First-principles data

| formula | case | method | remark | ΔE_mix vs. isostructural 2D HfZrS2Se2 and 2D HfZrS2Te2 [meV/atom] |
|---|---|---|---|---|
| HfZrS2TeSe | sheet | DFT (r2SCAN) | doubtful: it includes the strain energy of another functional's geometry | 1.654 |
| Hf2Zr2S4TeSe3 | sheet | DFT (PBEsol) | - | 2.612 |
| Hf2Zr2S4Te3Se | sheet | DFT (PBEsol) | doubtful: it includes the strain energy of another functional's geometry | -1.040 |